First-principles data

La on Si's site near the interface of SiO2 on the polar faces of 4H-SiC, 0.9 Å into the 4H-SiC from interface 2, the C face, (000-1), of 4H-SiC against SiO2, at a site bonded to 4 C / DFT-HSE06 (remark: one site in one model; one charge is only metastable; includes a wider rearrangement of the stack; not converged with the cell's size; includes rebonding) / optical transition level for charge -2 → -1 above EV of 4H-SiC: 1.51 eV / structural relaxation energy after vertical charging, q = -2 to q = -1: 2.06 eV / mass-weighted displacement ΔQ between charge states -1 and -2: 18.8 amu^½ Å